Computed values

[GGA-PBE] W₄VGe₃Si₇ [Cm, monoclinic], -3.6% isotropic strain within the (100) plane: calculated energy band gap = 0.00 eV
[r2SCAN+D3(BJ)] alpha-PbO [P4/nmm], -1.5% biaxial strain in the (001) plane, other dimensions held: calculated energy band gap = 1.31 eV; vs expt.: unstrained PbO (α-PbO litharge, tetragonal, P4/nmm): band gap 1.92 eV
[DFT-LDA] Al3V3N8 [R-3m], -1.5% biaxial strain in the (0001) plane: calculated energy band gap = 0.29 eV
[HSE06@PBE] Be₃HgS₂Se₂ [Pmm2, orthorhombic], +2% isotropic strain within the (010) plane: calculated energy band gap = 2.32 eV